Calculated properties

[r2SCAN+U] Ag2Fe3O2F7 in P4/mmm: formation energy = -1.95 eV per atom